Calculated properties

## BaCa3Rh [No. 221]
r²SCAN results
field gradient Vzz (Ba): -0.33 ×10²¹ V/m²
field gradient's asymmetry (Ba): 0.00
quadrupole coupling size (Ba): 1.87 MHz
highest NQR line (Ba): 0.933 MHz

## La3Ag3Al [No. 12]
r²SCAN results
field gradient Vzz (Al): 1.50 ×10²¹ V/m²
field gradient's asymmetry (Al): 0.09
quadrupole coupling size (Al): 5.33 MHz
highest NQR line (Al): 1.59 MHz

## RhPtBi4 [No. 14]
r2SCAN+rVV10 results
field gradient Vzz (Pt): -1.48 ×10²¹ V/m²
field gradient's asymmetry (Pt): 0.82

## Ag2HgSnTe2S2 [No. 42]
r2SCAN+rVV10 results
field gradient Vzz (Hg): -10.5 ×10²¹ V/m²
field gradient's asymmetry (Hg): 0.71
quadrupole coupling size (Hg): 98.4 MHz
highest NQR line (Hg): 53.2 MHz

## LaCu2PuO2Se2 [No. 99]
r²SCAN results
field gradient Vzz (La): 5.90 ×10²¹ V/m²
field gradient's asymmetry (La): 0.05
quadrupole coupling size (La): 29.4 MHz
highest NQR line (La): 6.30 MHz
field gradient Vzz (Cu): 0.45 ×10²¹ V/m²
field gradient's asymmetry (Cu): 0.94

## RbTlHgTe2 [P2/c]
r2SCAN+rVV10 results
field gradient Vzz (Hg): -56.9 ×10²¹ V/m²
field gradient's asymmetry (Hg): 0.06
quadrupole coupling size (Hg): 532 MHz
highest NQR line (Hg): 266 MHz

## RbLiOs2O8 [No. 12]
r²SCAN results
field gradient Vzz (Os): -9.83 ×10²¹ V/m²
field gradient's asymmetry (Os): 0.38
quadrupole coupling size (Os): 204 MHz
highest NQR line (Os): 105 MHz

## CoAuF5 [C2/c]
r2SCAN+U results
field gradient Vzz (Au): -22.7 ×10²¹ V/m²
field gradient's asymmetry (Au): 0.19

## YPtAu2 [No. 63]
r²SCAN results
field gradient Vzz (Pt): 18.9 ×10²¹ V/m²
field gradient's asymmetry (Pt): 0.05
field gradient Vzz (Au): -10.1 ×10²¹ V/m²
field gradient's asymmetry (Au): 0.69

## LaMg2PtSn [No. 107]
r²SCAN results
field gradient Vzz (Pt): -15.1 ×10²¹ V/m²
field gradient's asymmetry (Pt): 0.00

## Au2ZrSn [No. 139]
r²SCAN results
field gradient Vzz (Au): -6.04 ×10²¹ V/m²
field gradient's asymmetry (Au): 0.00
quadrupole coupling size (Au): 79.9 MHz
highest NQR line (Au): 39.9 MHz

## CaIr4Ge2 [No. 136]
r²SCAN results
field gradient Vzz (Ir): -13.9 ×10²¹ V/m²
field gradient's asymmetry (Ir): 0.03

## Ti3PdPtIn3 [No. 174]
r²SCAN results
field gradient Vzz (Pt): 10.1 ×10²¹ V/m²
field gradient's asymmetry (Pt): 0.01

## MgAu2 [Cmcm]
r²SCAN results
field gradient Vzz (Au): -10.4 ×10²¹ V/m²
field gradient's asymmetry (Au): 0.07

## CoAuSn4 [P4/mmm]
r²SCAN results
field gradient Vzz (Co): 0.45 ×10²¹ V/m²
quadrupole coupling size (Co): 4.55 MHz
highest NQR line (Co): 0.974 MHz
field gradient Vzz (Au): -0.01 ×10²¹ V/m²

## Sr2IrP [No. 38]
r2SCAN+rVV10 results
field gradient Vzz (Ir): -52.8 ×10²¹ V/m²
field gradient's asymmetry (Ir): 0.06
quadrupole coupling size (Ir): 1041 MHz
highest NQR line (Ir): 521 MHz

## Ca4Ir6O19 [No. 197]
r²SCAN results
field gradient Vzz (Ir): -12.1 ×10²¹ V/m²
field gradient's asymmetry (Ir): 0.08

## BaSrPtZn [No. 160]
r2SCAN+rVV10 results
field gradient Vzz (Pt): 21.2 ×10²¹ V/m²
field gradient's asymmetry (Pt): 0.00

## Rb4AuI2Br [No. 10]
r2SCAN+rVV10 results
field gradient Vzz (Au): -1.69 ×10²¹ V/m²
field gradient's asymmetry (Au): 0.22
quadrupole coupling size (Au): 22.3 MHz
highest NQR line (Au): 11.3 MHz

## Ni8RhIr2 [No. 12]
r²SCAN results
field gradient Vzz (Ir): -0.92 ×10²¹ V/m²
field gradient's asymmetry (Ir): 0.72
quadrupole coupling size (Ir): 18.1 MHz
highest NQR line (Ir): 9.81 MHz

## V7Os [No. 139]
r²SCAN results
field gradient Vzz (Os): 1.43 ×10²¹ V/m²
field gradient's asymmetry (Os): 0.00
quadrupole coupling size (Os): 29.7 MHz
highest NQR line (Os): 14.9 MHz

## Sr2NpS4 [No. 55]
r2SCAN+rVV10 results
field gradient Vzz (Sr): 3.63 ×10²¹ V/m²
field gradient's asymmetry (Sr): 0.95
quadrupole coupling size (Sr): 26.8 MHz
highest NQR line (Sr): 4.12 MHz

## Ba3PtIn3 [No. 12]
r²SCAN results
field gradient Vzz (Pt): -22.1 ×10²¹ V/m²
field gradient's asymmetry (Pt): 0.25

## PtZn2 [No. 63]
r²SCAN results
field gradient Vzz (Pt): -9.54 ×10²¹ V/m²
field gradient's asymmetry (Pt): 0.52

## C12H22Au2Cl6F4P2 [No. 12]
r2SCAN+rVV10 results
field gradient Vzz (Au): -57.9 ×10²¹ V/m²
field gradient's asymmetry (Au): 0.07
quadrupole coupling size (Au): 766 MHz
highest NQR line (Au): 383 MHz

## AgAuSe [No. 9]
r2SCAN+rVV10 results
field gradient Vzz (Au): -41.3 ×10²¹ V/m²
field gradient's asymmetry (Au): 0.14
quadrupole coupling size (Au): 546 MHz
highest NQR line (Au): 274 MHz

## UAuGe [No. 194]
r²SCAN results
field gradient Vzz (Au): 18.9 ×10²¹ V/m²
field gradient's asymmetry (Au): 0.04
quadrupole coupling size (Au): 249 MHz
highest NQR line (Au): 125 MHz

## La4Y5Sc2 [C2/m]
r²SCAN results
field gradient Vzz (Sc): 0.99 ×10²¹ V/m²
field gradient's asymmetry (Sc): 0.06
quadrupole coupling size (Sc): 5.25 MHz
highest NQR line (Sc): 1.13 MHz

## RbHg2InBr8 [No. 2]
r2SCAN+rVV10 results
field gradient Vzz (Hg): -32.4 ×10²¹ V/m²
field gradient's asymmetry (Hg): 0.47

## LaAu2Al [R-3m]
r²SCAN results
field gradient Vzz (Au): 11.8 ×10²¹ V/m²
field gradient's asymmetry (Au): 0.00

## La9ScMg2 [P4/mmm]
r²SCAN results
field gradient Vzz (Sc): -0.42 ×10²¹ V/m²
field gradient's asymmetry (Sc): 0.00
quadrupole coupling size (Sc): 2.22 MHz
highest NQR line (Sc): 0.476 MHz

## BaYAuSeS2 [No. 63]
r2SCAN+rVV10 results
field gradient Vzz (Au): -14.1 ×10²¹ V/m²
field gradient's asymmetry (Au): 0.95
quadrupole coupling size (Au): 187 MHz
highest NQR line (Au): 107 MHz